Simulation summary

Within DFT-HSE06, Al3BN2P2 (space group #115) (remark: doubtful: it includes the strain energy of another functional's geometry) is found to have a ΔHf of -0.8 eV per atom.
KCl2F (space group #123) was studied in DFT-PBEsol, where its ΔHf equals -1.4 eV per atom.
Within GAM, LaAlOTe2 (space group #29) (remark: doubtful: it includes the strain energy of another functional's geometry) is found to have a ΔHf of -1.2 eV per atom.
BAl3N2As2 (space group #156) was studied in DFT-HSE06, where its ΔHf equals 0.0 eV per atom.
Within DFT-PBEsol, SrMgInAl2 (space group #44) is found to have a ΔHf of -0.2 eV per atom.
Within PET-OMat-S (machine-learned potential), Ag2CdGeS2Te2 (space group #42) is found to have a ΔHf of -0.2 eV per atom.
PbLaAgSeTe2 (space group #63) was studied in BLYP, where its ΔHf equals -0.9 eV per atom.
MgBi2HfO6 (space group #146) was studied in r²SCAN-L, where its ΔHf equals -2.4 eV per atom.
Within PET-OMat-S (machine-learned potential), LaYMo2B2N2 (space group #99) is found to have a ΔHf of -0.9 eV per atom.
Within DFT-HSE06, YAgAs (space group #194) is found to have a ΔHf of -0.8 eV per atom.
Na2Li2TiO4 (space group #12) was studied in DFT (LDA), where its ΔHf equals -2.6 eV per atom.
Within DFT-HSE06, CdInPS (space group #160) (remark: doubtful: it includes the strain energy of another functional's geometry) is found to have a ΔHf of -0.5 eV per atom.
Within DFT-PBEsol, Rb2Zn2OS2 (space group #12) is found to have a ΔHf of -1.2 eV per atom.
Within MACE-MPA-0 (machine-learned potential), SnHg2ZnTe4 (space group #25) is found to have a ΔHf of -0.2 eV per atom.
Within RPA@r²SCAN, Ta2CSb (space group #194) is found to have a ΔHf of -0.4 eV per atom.
Within PET-MAD-S 1.6+D3(BJ) (machine-learned potential), La2YF3Br6 (space group C2/m) (remark: doubtful: it relaxed to a cell whose proportions differ from the given one's by over 8%) is found to have a ΔHf of -3.1 eV per atom.